First-principles data

Q: What does PBE+U give for Mg2CrBiO6 [Cmcm]?
A: The highest spin moment of any atom is 1.020 μ_B.

Q: What does PBE+U give for V2CdAs2O10 [Fdd2]?
A: The highest spin moment of any atom is 1.070 μ_B.

Task: estimate the DFT-PBE result for TiReTe4 [P-6m2] (remark: doubtful).
Answer: highest spin moment of any atom 0.195 μ_B

Q: What does PBE+U give for double perovskite NiMnSc2O6?
A: The highest spin moment of any atom is 3.130 μ_B.